Simulation summary

formula; case; theory; remark; Hirshfeld atomic spin moment, Pd [Bohr magnetons]; total spin moment of the cell [Bohr magnetons]
lone palladium atom on a free-standing one-layer 1T-HfSe2 membrane with one missing Se atom in the top face; TS for passing through the sheet; r²SCAN+rVV10; the spin state depends on the k-mesh; 0.04; 0